Computed values

ordered Mg0.5Zn0.5Ir [Fm-3m, #225] was studied in DFT-PBEsol, where its D_calc equals 14.13 g/cm3 and its DOS at EF equals 0.91 per eV per atom.
Within optB86b-vdW, ordered InI0.5Br0.5 [Pmma, #51] is found to have a D_calc of 5.29 g/cm3 and an energy relative to the most stable decomposition products of 13 meV atom⁻¹.
LiAlSnSe4 [I-4, #82] was studied in DFT-r2SCAN, where its D_calc equals 4.15 g/cm3, its energy relative to the most stable decomposition products equals 19 meV atom⁻¹ and its atomization energy per atom equals 3.54 eV atom⁻¹.
CuGaI4 [I-4, #82] was studied in r2SCAN+rVV10, where its D_calc equals 5.04 g/cm3, its energy relative to the most stable decomposition products equals -27 meV atom⁻¹ and its atomization energy per atom equals 2.62 eV atom⁻¹.
In experiments on SrS (Fm-3m), the density is 3.7 g/cm³ (cubic, 288 K). rock-salt strontium sulfide was studied in optB86b-vdW, where its D_calc equals 3.68 g/cm3 and its energy relative to the most stable decomposition products equals -362 meV atom⁻¹.
CaB2S4 [I-4, #82] was studied in r2SCAN+rVV10, where its D_calc equals 2.56 g/cm3, its energy relative to the most stable decomposition products equals 63 meV atom⁻¹ and its atomization energy per atom equals 4.89 eV atom⁻¹.
Ni2AlSi [Fm-3m, #225] was studied in DFT-r2SCAN, where its D_calc equals 6.42 g/cm3, its energy relative to the most stable decomposition products equals 45 meV atom⁻¹, its atomization energy per atom equals 4.93 eV atom⁻¹ and its DOS at EF equals 0.28 per eV per atom.
Within DFT-r2SCAN, Zn6GeO8 [Fm-3m] is found to have a D_calc of 6.43 g/cm3 and an atomization energy per atom of 3.97 eV atom⁻¹.
Within r2SCAN+D4, AcCuOS [Cmme, #67] is found to have a D_calc of 7.28 g/cm3 and an energy relative to the most stable decomposition products of 25 meV atom⁻¹.
Measurements on MoN (hexagonal) find a density of 9.18 g/cm³ (theoretical (full) density). Within DFT-r2SCAN, WC-type molybdenum mononitride is found to have a D_calc of 9.06 g/cm3, an energy relative to the most stable decomposition products of 140 meV atom⁻¹, an atomization energy per atom of 5.62 eV atom⁻¹ and a DOS at EF of 0.53 per eV per atom.
In the lab, Ta3Ge (I-4) shows a density of 14.83 g/cm³ (Fe3P type, X-ray density, X-ray powder diffraction). Within DFT-r2SCAN, α-Ta3Ge is found to have a D_calc of 14.79 g/cm3, an energy relative to the most stable decomposition products of 19 meV atom⁻¹, an atomization energy per atom of 7.25 eV atom⁻¹ and a DOS at EF of 0.61 per eV per atom.
Within DFT-r2SCAN, CsBO(OH)2 [P4bm, #100] is found to have a D_calc of 3.39 g/cm3, an energy relative to the most stable decomposition products of 1 meV atom⁻¹ and an atomization energy per atom of 4.73 eV atom⁻¹.